| Compound | Functional | Remark | Mo-O bond length in the transition state (breaking bond) [angstrom] | Absolute value of the transition-state imaginary frequency, frozen slab [1/cm] | net Bader charge on the adsorbate in the activated complex [e] | E_ZPE(TS) − E_ZPE(IS) [eV] |
|---|---|---|---|---|---|---|
| elementary step MoOF4* + * → MoF4* + O* on Mo(111) | rev-vdW-DF2 | it probably has a faster way to split; a reactant or product has no intact minimum; further bonds break past the saddle | 2.81 | 219 | -2.30 | -0.04 |